Calculated properties

According to r2SCAN meta-GGA, ordered PbGe0.75Sn0.25 (Cmm2, No. 35) (biaxially strained by +2% in the (100) plane) (remark: doubtful) has an elastic strain energy of 4.344 meV atom⁻¹.
According to PET-MAD-S 1.6 (machine-learned potential), AgAlGeS4 (I-4, No. 82) has a V/N of 23 Å³ per atom.